First-principles data

compound & space group & system & functional & remark & result \\
\hline
elementary step AlF$_{2}$I* + * → AlFI* + F* on Ni$_{2}$Al$_{3}$(10-11) with Al termination & - & - & r2SCAN+rVV10//rev-vdW-DF2 & this method puts whole depositions too far uphill & reaction energy (each species adsorbed separately) 0.46 eV \\
amorphous Ga-Zn oxide (Ga:Zn = 2:1) & - & Zn atom (with a share of the trapped electrons; neighbours O at 1.98, 1.99 and 2.14 Å; nearest metal Ga at 2.44 Å; 3.31 Å from the defect) at interstitial H (charge -1; as a hydroxyl; nearest metals Ga at 2.4 Å, Zn at 2.7 Å, Ga at 2.7 Å, Ga at 3.0 Å and Zn at 3.1 Å) & LAK ΔSCF on r2SCAN geometries & not checked against measurements; a learned potential made the glass; metals trap two of the electrons; without the cell's charged background, about 0.2 eV higher per unit of positive charge & core-level Zn 2p binding-energy shift (relative to its element's mean in the defect-free film) -0.17 eV \\
hydroxylated (-111) surface of monoclinic ZrO$_{2}$ with 4.5 bridging OH groups per nm² & - & surface O atom (bonded to H and Zr; accepting an H bond from O; 0.4 Å above the adsorbate-free surface's top heavy atom) beside reacted dicobalt hexacarbonyl tert-butylacetylene (rearranged), coverage 0.75 per nm² & r2SCAN+rVV10 & other products may be lower & bond length O-H 0.96 Å; bond length O-Zr 2.04 Å; hydrogen-bond length from H to its acceptor (accepted from O) 2.20 Å \\
Ni(Me-amd)2 adsorbed on Ni/Si-terminated NiSi(010) (axes b < a < c) & - & Me-amd: N,N'-dimethylacetamidinate & rev-vdW-DF2 & this method missed its lab check; the surface itself rearranges; some starts fell apart, so it may be short-lived & adsorption energy (negative if bound) -4.97 eV; formation energy (against Ni(s), CH4(g), NH3(g) and H2(g)) 5.47 eV \\
alpha-alumina & R-3c, rhombohedral & Ta at an interstitial site, charge -1, spin 1, about C1 symmetry, nucleus: O with 4 Al at 1.78 to 1.90 Å, part of the defect, 2.94 Å from the atom with the most spin & hybrid DFT (HSE06) & this charge is never the stable one; the ground state is unsure & principal ¹⁷O hyperfine value (smallest in size) -6.81 MHz; principal ¹⁷O hyperfine value (middle in size) -10.1 MHz; principal ¹⁷O hyperfine value (largest in size) -16.7 MHz; core-polarization part of the isotropic ¹⁷O hyperfine coupling 2.61 MHz \\
diffusion of the pair of substitutional P and a vacancy on Co sites along the Σ5 (310)[001] symmetric tilt grain boundary in fluorite CoSi2 & - & - & DFT (PBEsol) & not checked against measurements; the defect's lowest form includes an antisite, and might come apart & segregation energy from the same defect in bulk CoSi2 (negative if bound) -2.48 eV \\
amorphous In-Zn mixed oxide with a molar In-to-Zn ratio of 1:2 & - & 18 O atoms (those within 4 Å of the defect) at an O vacancy with one H 3.9 Å away (charge -1; as H on metal; the missing O was bonded to 1 In and 3 Zn; the metals nearest to the vacant site are In at 1.7 Å, Zn at 1.8 Å, In at 2.4 Å, In at 2.5 Å and Zn at 3.2 Å) & DFT (r2SCAN) & not checked against measurements; a learned potential made the glass; it may ionize in a larger cell; metals trap two of the electrons, and in HSE06 such forms are almost never as stable as charge +1; includes a lasting rearrangement of the glass; without the cell's charged background, about 0.2 eV higher per unit of positive charge & mean initial-state O 1s binding-energy shift (relative to the same atoms without the defect) -0.05 eV \\
In-Ga-Zn oxide (amorphous, 5:1:3 metal atomic ratio) & - & In atom (bonded to 5 O and 1 H; to 5 O without the defect; 2.00 Å from the defect) at interstitial H (charge -1; as H on metal; nearest metals In at 1.8 Å, In at 2.0 Å, Zn at 2.5 Å, Zn at 2.7 Å and In at 2.9 Å) & DFT (r2SCAN) & not checked against measurements; a learned potential made the glass; usually not the lowest form at this charge; without the cell's charged background, about 0.2 eV higher per unit of positive charge; with the core hole its sign may differ & initial-state In 1s binding-energy shift (relative to its element's mean in the defect-free film) 0.10 eV; initial-state In 1s binding-energy shift (relative to the same atom without the defect) -0.15 eV \\
low-density amorphous InGaZnO$_{4}$ (5.53 g/cm³) & - & O atom (bonded to 1 Ga and 2 Zn; 3.67 Å from the defect) at interstitial H (charge +1; as a hydroxyl; nearest metals Ga at 2.3 Å, Zn at 2.3 Å, Zn at 2.7 Å, Ga at 2.8 Å and In at 3.0 Å) & DFT (r2SCAN) & such values missed their lab check; a learned potential made the glass & quadrupole coupling C_Q of ¹⁷O 5.92 MHz; field-gradient asymmetry η 0.38 \\
a single Co adatom on two layers of pseudomorphic Mo on Ta(110) & - & - & r2SCAN+rVV10 & not checked against measurements; the added element's arrangement is assumed & hopping diffusion barrier in the easiest direction 0.422 eV \\
GaN & P63mc & recoiling Ga atom, wurtzite structure, bonded to 4 N, 192-atom cell at 0 K, kicked about 3° off [0001], 3° from pointing at a bonded neighbour, on a line that passes 0.1 Å from the N atom 1.9 Å ahead, one trajectory after a recoil of 42.8 eV & DFT (r2SCAN) & not checked against measurements & energy stored in the relaxed damage 8.15 eV \\
chlorinated m-HfO$_{2}$(-111) with 9.2 Cl/nm² & - & reaction Hf(tfac)3* + Cl* → Hf vacancy + HfCl(tfac)3(g) (tfac = trifluoroacetylacetonate) at a top Hf atom (originally bonded to 4 O and 3 Cl), 1.31 nm² cell & RPBE//r2SCAN+rVV10 & not checked against measurements; crowded by its periodic images; includes the strain of a crowded layer; may include a rearrangement of the surface & desorption energy of the etch product -2.86 eV \\
zinc-blende GaAs & F-43m & W on Ga's site, net spin 2 μB at charge +1 and 1 μB at charge 0 & hybrid DFT (HSE06) & the spin is unsure; such values missed their lab check & emission width at 0 K (electron capture at charge +1) 0.10 eV; emission width at 0 K (hole capture at charge 0) 0.09 eV \\
amorphous In-Zn mixed oxide with a molar In-to-Zn ratio of 1:1 & - & In atom (bonded to 6 O; 3.84 Å from the defect) at interstitial H (charge -1; as H on metal; nearest metals Zn at 1.6 Å, In at 1.9 Å, Zn at 2.2 Å, In at 3.2 Å and In at 3.2 Å) & LAK on r2SCAN geometries & such values missed their lab check, which had only other elements; a learned potential made the glass; usually not the lowest form at this charge & quadrupole coupling C_Q of ¹¹⁵In 79 MHz \\
In-Ga-Zn oxide (amorphous, 1:1:4 metal atomic ratio) & - & Zn atom (bonded to 4 O; 2.64 Å from the defect) at interstitial H (charge -1; as a hydroxyl; nearest metals Zn at 2.4 Å, Ga at 2.6 Å, Zn at 2.6 Å, Ga at 2.7 Å and Zn at 2.8 Å) & LAK on r2SCAN geometries & such values missed their lab check; a learned potential made the glass; the structure isn't a minimum in HSE06; it may ionize in a larger cell; metals trap two of the electrons, and in HSE06 such forms are almost never as stable as charge +1; includes a lasting rearrangement of the glass & quadrupole coupling C_Q of ⁶⁷Zn -17.0 MHz \\
Co at the coincidence interface of Ir(111) with Ti(0001) & - & one solute atom per 1.02 nm², matched at 16:13 surface cells, rotated by 13.9°, Ti strained by 2.7% and 2.7% & RPBE & the same calculation in r2SCAN missed its lab check; an idealized interface, with no sites tried inside the Ti; the interface's composition is only metastable; a lower structure may exist; the conductor would break within itself first & Rice-Wang change in the work of separation per solute atom (negative if embrittling) (solute on the Ir fracture surface) -0.07 eV \\
carbon-doped oxide (SiCOH) with one CH3 for every three Si (amorphous Si$_{30}$C$_{10}$O$_{55}$H$_{30}$ model) & - & reaction Si-O + CH3OH → Si-OCH3 + H-O of one molecule with one Si-O bond, at one 1.64 Å bond picked as typical, with the attacked Si bonded to 3 O and 1 C, and the leaving O to 2 Si at an angle of 132° to the bond & r2SCAN+rVV10 & this method missed its lab check on reaction energies; the glass is a bond-switching model & reaction energy (from the free gas and the empty glass, negative if favourable) 0.19 eV \\
V-doped ZnO (P63mc, 2.78% of Zn sites substituted, 1.2×10²¹ cm⁻³) & - & periodic array of neutral dopants, at the undoped r2SCAN lattice, no spin-orbit coupling & TASK on r2SCAN geometries & the same calculation in HSE06 missed its lab check & Fermi level above the valence band edge 3.160 eV; rise of the absorption edge 1.226 eV; optical effective mass of the electrons 0.495 m_e; unscreened plasma energy 1.81 eV \\
ferroelectric lithium tantalate & - & Ni substitutional on Ta & r2SCAN with HSE06 band edges & a charge may not be stable; such peaks were too low in GaN; this method missed its lab check on levels & emission peak if radiative (electron capture at charge -2) 2.02 eV \\
adsorbed titanium cluster of 4 atoms on clean NiAl(110) & - & lowest flat-lying form & r2SCAN+rVV10 & - & shortest Ti-Ti distance within the cluster 2.45 Å; shortest distance to a surface Ni atom 2.34 Å; net Hirshfeld spin moment on the cluster 1.2 μB; adhesion energy against the free cluster frozen in this shape (positive if bound) 11.37 eV \\
aqueous cleavage of the Si-C bond of SiF3-CH2SiH3 (a cluster model of SiC or SiCO) by water (helped by NH3) & - & 3 further explicit waters, etchant at 1 mol/L, associative path & PBE0-D3(BJ)/SMD//B3LYP-D4 & this method missed its lab check & Gibbs energy of the reactant complex relative to the separated reactants (25 °C) 31.3 kJ/mol; Gibbs energy of the first transition state relative to the separated reactants (Si-O forms and H transfer, 25 °C) 33.4 kJ/mol; Gibbs energy of the intermediate relative to the separated reactants (adduct, 25 °C) -14.3 kJ/mol; Gibbs energy of the second transition state relative to the separated reactants (Si-O forms, Si-C breaks and H transfer, 25 °C) 116.2 kJ/mol; Gibbs energy of the product complex relative to the separated reactants (25 °C) -105.3 kJ/mol \\
HfO2/SiO2 on Si0.5Ge0.5(001) strained to Si & - & Si atom (bonded to 2 Si at 2.40 to 2.44 Å and 1 Ge at 2.46 Å; 0.0 Å from the defect's centre; 0.2 Å into the Si0.5Ge0.5 from the Si0.5Ge0.5/SiO2 interface at the channel's upper face) at a Si dangling bond (backed by two Si and one Ge) (charge -1; 0.2 Å into the Si0.5Ge0.5 from the Si0.5Ge0.5/SiO2 interface at the channel's upper face) in a stack & HSE06 ΔSCF & atoms' shifts narrowly missed their lab check; one small model of the interface; the alloy is an ordered stand-in; the frozen core made Si's shifts 12% too large in test molecules & core-level Si 2p binding-energy shift (relative to the mean line inside the Si0.5Ge0.5 without the defect) -1.18 eV \\
aqueous cleavage of the Si-O bond of Si(OH)3-OGe(OH)3 (a cluster model of SiGe's oxide) by two HF & - & 3 further explicit waters, etchant at 1 mol/L, its parts already together, associative path & ωB97M-V/SMD//B3LYP-D4 & this method missed its lab check; a lower path may exist & gas-phase electronic part of the Gibbs energy barrier at 25 °C -27.7 kJ/mol; continuum solvation part of the Gibbs energy barrier at 25 °C -3.4 kJ/mol; zero-point part of the Gibbs energy barrier at 25 °C 17.7 kJ/mol; thermal enthalpy part of the Gibbs energy barrier at 25 °C -6.0 kJ/mol; entropic (-TΔS) part of the Gibbs energy barrier at 25 °C 70.4 kJ/mol \\
C on Ga's site with added H near the interface of Al2O3 on GaN(0001) & - & 3.3 Å into the GaN from interface 1, the Ga face, (0001), of GaN against Al2O3 & hybrid DFT (HSE06) & one site in one model; not checked against measurements & binding energy (positive if bound) relative to a free H atom (charge 0 before and after) 3.61 eV; binding energy (positive if bound) relative to a free H atom (Fermi level at the CBM of GaN) 3.47 eV \\
polar Pca2₁ phase of Hf$_{0.5}$Zr$_{0.5}$O$_{2}$ with 12.5 cat.% La and F on 6.25% of anion sites & - & stress-free, one quasi-random Hf14Zr14La4O60F4 cell & r2SCAN+rVV10 & - & density 7.898 g/cm³; effective polar phonon frequency 284 cm-1 \\
near-interfacial V_O in an amorphous ZrO$_{2}$/SiO$_{2}$ bilayer, both layers amorphous & - & 5.7 Å into the amorphous ZrO2 from interface 2, at a site bonded to 3 Zr & hybrid DFT (HSE06) & one site in one model & net spin moment (charge state -2) 2 μB; shortest distance across the vacancy, Zr-Zr (charge state -2) 3.05 Å; largest Hirshfeld spin of one atom, on Zr (charge state -2) 0.57 μB \\
P42/nmc-phase HfO$_{2}$ whose cation sites are 6.25% Lu and whose O sites are 1.56% vacant, the vacancies compensating the dopant & - & clamped to the polar phase's (001) plane at -2% biaxial strain, in its own lowest orientation, one quasi-random Hf30Lu2O63 cell & HSE06 on r2SCAN+rVV10 geometries & the same calculation in r2SCAN+rVV10 missed its lab check & energy relative to the polar Pca21 film 32.1 meV per formula unit \\
amorphous In-Ga-Zn oxide (In:Ga:Zn = 1:3:2) & - & Zn atom (bonded to 3 O and 1 H; to 4 O without the defect; 1.82 Å from the defect) at an O vacancy with one H 2.2 Å away (charge -1; as H on metal; the missing O was bonded to 3 Ga; the metals nearest to the vacant site are Ga at 1.6 Å, Ga at 1.6 Å, Ga at 2.5 Å, Ga at 3.2 Å and Ga at 3.3 Å) & LAK on r2SCAN geometries & such values missed their lab check; a learned potential made the glass; metals trap two of the electrons, and in HSE06 such forms are almost never as stable as charge +1 & quadrupole coupling C_Q of ⁶⁷Zn 28.2 MHz \\
β-Si$_{3}$N$_{4}$(0001) functionalized with NH$_{2}$ at 6.0/nm² and NH at 6.0/nm² & - & loss peak (mostly the antisymmetric Si-N stretch of N bonded to Hf and two Si) in the infrared difference spectrum (after less before, reacting groups only, field normal to the surface, 20 cm-1 line width) of the step N-H* + N-HfCl3* → (N)2HfCl2* + HCl (earlier: HfCl4 binds at N-H and loses Cl as HCl), 1.5 nm² cell & r2SCAN+rVV10 & not checked against measurements; the product may have lower forms & infrared intensity lost (per cell, as that of one line of the same height) 54 km/mol \\
2H-phase MoTe$_{2}$ (P63/mmc) with 3.12% Re-for-Mo substitution (dopant concentration 4.1×10²⁰ cm⁻³) & - & bulk layered crystal, periodic array of neutral dopants, at the undoped r2SCAN+rVV10 lattice, site symmetry mm2, no spin-orbit coupling & LAK on r2SCAN+rVV10 geometries & not checked against measurements; another form is close in energy, and other methods may prefer it; one dopant per cell can't show mixed charge states & number of free carriers per dopant in the host's bands 0.00 \\
Rh & Fm-3m & cleavage through a sheet of interstitial H in the (111) plane, 15.99 H per nm² or 1 per primitive cell of the plane, neutral cell, cut between atomic planes 2.19 Å apart & DFT (r2SCAN) & - & traction (at a rigid opening of 0.25 Å) 22.3 GPa; traction (at a rigid opening of 0.45 Å) 25.3 GPa; traction (at a rigid opening of 0.65 Å) 23.0 GPa; traction (at a rigid opening of 0.9 Å) 17.6 GPa; traction (at a rigid opening of 1.4 Å) 8.55 GPa; traction (at a rigid opening of 2.2 Å) 2.78 GPa \\
wurtzite aluminum nitride & - & Ca substitutional on Al neighboring a Zr substitutional on Al, charge -1, spin 1/2, about Cs symmetry, nucleus: Zr with 5 N at 2.07 to 2.73 Å, part of the defect and with the most spin & hybrid DFT (HSE06) & hardly checked against measurements for such a metal; much of the isotropic part may be the PAW potential's error; the isotropic part is numerically unsure by about 3 MHz; the orbital term is left out, and may be large; the isotropic part lacks core polarization & principal ⁹¹Zr hyperfine value (smallest in size) 18.4 MHz; principal ⁹¹Zr hyperfine value (middle in size) 43.7 MHz; principal ⁹¹Zr hyperfine value (largest in size) 65.4 MHz \\